| compound | space group | case | functional | nearest-neighbor distance averaged over all atoms [Å] | minimum first-shell distance around P [Å] | maximum first-shell P–neighbour separation r_max [Å] |
|---|---|---|---|---|---|---|
| InP3O9 | Cc, no. 9 | (001) in-plane biaxial strain of +1.6%, no out-of-plane cell relaxation | PBE | 1.575 | 1.495 | 1.615 |